Computed values

Compound, Space group, Case, Method, Result
rhombohedral silver indium selenide, R-3m, "(10-14) facet, terminated by AgInSe2 over AgInSe2", r²SCAN, change in distance of the outermost In atoms from the slab midplane on relaxation -0.16 angstrom; change in distance of the outermost Ag atoms from the slab midplane on relaxation -0.06 angstrom
T-La2CuO4, I4/mmm, "(103) surface, ending in half a plane of O over O and La", r²SCAN, change in distance of the outermost O atoms from the slab midplane on relaxation -0.11 angstrom
orthorhombic Al1 Co1 Ga2, Cmcm, "(001) facet, terminated by Ga over CoAl", r²SCAN, change in distance of the outermost Ga atoms from the slab midplane on relaxation -0.06 angstrom
orthorhombic Cd2 Se3 Zn1, Imm2, "(010) facet, terminated by CdSe over ZnSe", r²SCAN+rVV10, change in distance of the outermost Se atoms from the slab midplane on relaxation 0.20 angstrom; change in distance of the outermost Cd atoms from the slab midplane on relaxation -0.54 angstrom
orthorhombic Cd3 S2 Se1, Fdd2, "(100) facet, terminated by Cd3 S2 Se1 over Cd3 S2 Se1", r²SCAN+rVV10, change in distance of the outermost Se atoms from the slab midplane on relaxation 0.26 angstrom; change in distance of the outermost S atoms from the slab midplane on relaxation 0.13 angstrom
PdSe2O5, C2/c, "(110) surface, ending in SeO over 2 O", r²SCAN+rVV10, change in distance of the outermost Se atoms from the slab midplane on relaxation -0.04 angstrom; change in distance of the outermost O atoms from the slab midplane on relaxation 0.07 angstrom
vacancy-ordered double perovskite cesium hexachlorostannate, -, "(331) facet, terminated by 2 Cl over CsCl", r²SCAN+rVV10, change in distance of the outermost Cl atoms from the slab midplane on relaxation -0.03 angstrom
Ca11Bi10, I4/mmm, "(001) surface, ending in half a plane of Bi over 4 Ca", r²SCAN+rVV10, change in distance of the outermost Bi atoms from the slab midplane on relaxation 0.04 angstrom